{"compound": "K2Li2TiSe4", "space_group": "C222, No. 21", "method": "GGA-PBEsol", "remark": "doubtful", "electron effective mass m* [m_e]": 1.43}